Computed values

Al(CH₃) on the Al/Ni-terminated (110) surface of NiAl
functional: rev-vdW-DF2
shortest adsorbate-to-substrate Al–Ni bond distance: 2.37 Å
shortest bond from adsorbate Al to surface Al: 2.80 Å
length of the Al–C bond in the adsorbed state: 1.96 Å
length of the C–H bond in the adsorbed state: 1.10 Å